Calculated properties

## Ag2 Al2 S1 Se3 (110) surface (space group C2, #5), outermost layer Ag, subsurface Se, from the bulk band edges
HSE06 results
electron affinity: 3.71 eV

## Ca1 P2 Zn2 (10-12) surface (space group P-3m1, #164), outermost layer a half-occupied layer of Ca, subsurface Zn, from the bulk band edges
r2SCAN results
electron affinity: 2.29 eV

## ThSe2 (space group Pnma), (001) surface, ending in Se over Th, from the bulk band edges
r²SCAN+rVV10 results
electron affinity: 3.90 eV

## Ba1 Ca1 O7 V2 (101) surface (space group Pnma, #62), outermost layer 2 O, subsurface Ca, from the bulk band edges
HSE06 results
electron affinity: 3.17 eV

## Ca4 O6 Pd1 (10-11) surface (space group R-3c, #167), outermost layer O, subsurface 2 Ca, from the bulk band edges
r2SCAN results
electron affinity: 1.82 eV

## orthorhombic CaPbO3 (100) surface, outermost layer 2 O, subsurface CaO, from the bulk band edges
HSE06 results
electron affinity: 5.55 eV

## Cu2 In2 O5 (100) surface (space group Pna21, #33), outermost layer a half-occupied layer of O, subsurface Cu, In, a half-occupied layer of O, O, 2 O, In, Cu, Cu, In, 2 O, O, 2 O, In, Cu, Cu, In, 2 O and O, from the bulk band edges
HSE06 results
electron affinity: 4.50 eV

## B2 In1 O6 Sc1 (10-17) surface (space group R-3, #148), outermost layer a half-occupied layer of InO2, subsurface BO, from the bulk band edges
HSE06 results
electron affinity: 2.34 eV

## CoCl2·H2O (010) surface (space group Pna21, #33), outermost layer Cl, subsurface Cl and Co, from the bulk band edges
r²SCAN+U+rVV10 results
electron affinity: 4.76 eV

## Bi1 Mo1 O6 Sc1 (10-12) surface (space group P-31c, #163), outermost layer 2 O, subsurface O, from the bulk band edges
r2SCAN results
electron affinity: 5.25 eV

## Ca5 O6 Sr1 (10-1) surface (space group C2/m, #12), outermost layer Ca5 O6 Sr1, subsurface Ca5 O6 Sr1, from the bulk band edges
HSE06 results
electron affinity: -0.32 eV

## Ca2 O4 Ru1 (001) surface (space group Pbca, #61), outermost layer O, subsurface Ca, from the bulk band edges
r2SCAN results
electron affinity: 2.09 eV

## Cl6 In1 Na3 (10-11) surface (space group P-31c, #163), outermost layer Cl, subsurface Na, from the bulk band edges
HSE06 results
electron affinity: 2.80 eV

## O4 Ti1 Zr1 (010) surface (space group P2/c, #13), outermost layer 2 O, subsurface Zr, from the bulk band edges
HSE06 results
electron affinity: 4.23 eV

## Hf1 Pd4 Sb4 Ti2 (110) surface (space group I-42m, #121), outermost layer Pd, subsurface Ti2Sb2, from the bulk band edges
r2SCAN results
electron affinity: 3.81 eV

## Mg14CdZnO16 (space group Pmmm), (100) surface, ending in Mg6CdZnO8 over Mg8O8, from the bulk band edges
HSE06 results
electron affinity: 0.48 eV

## O2 Si1 (110) surface (space group Cc, #9), outermost layer O, subsurface Si, from the bulk band edges
r2SCAN results
electron affinity: 3.43 eV
lab value: O2 Si1 (phase not stated): electron affinity 0.9 eV

## Ba1 Mg1 O8 Si2 Sr2 (10-10) surface (space group P-3m1, #164), outermost layer a half-occupied layer of BaMg, subsurface 2 O and SrSiO2, from the bulk band edges
HSE06 results
electron affinity: -1.62 eV

## delafossite AgInO2 (space group R-3m), (01-15) surface, ending in half a plane of Ag over O, from the bulk band edges
r2SCAN results
electron affinity: 4.46 eV

## Ag1 Mn1 O8 P2 (001) surface (space group C2/m, #12), outermost layer a half-occupied layer of Ag, subsurface O, from the bulk band edges
HSE06 results
electron affinity: 5.49 eV

## F6 In2 Si1 (013) surface (space group Fmmm, #69), outermost layer In, subsurface F, F and SiF2, from the bulk band edges
r²SCAN+rVV10 results
electron affinity: 3.13 eV

## CuAu-I ordered InGaAs2 (112) surface (space group P-4m2, #115), outermost layer As, subsurface InGa, from the bulk band edges
r²SCAN+rVV10 results
electron affinity: 4.66 eV

## olivine Mn2GeS4 (100) surface, outermost layer Mn, subsurface 2 S, from the bulk band edges
r2SCAN results
electron affinity: 4.82 eV

## Cu2 Ge1 Hg1 S3 Se1 (110) surface (space group Cm, #8), outermost layer a half-occupied layer of Hg, subsurface Se, from the bulk band edges
r2SCAN results
electron affinity: 4.56 eV